Simulation summary

An interstitial H atom in beta-silicon nitride (P63/m) (0 charge state, spin 1/2, near-C3h symmetry) was studied in DD-PBE0 on HSE06 geometries (remark: this charge is never the stable one), where its sum of H atomic spin populations equals 0.81 electrons, its sum of N atomic spin populations equals 0.19 electrons and its sum of Si atomic spin populations equals 0.00 electrons.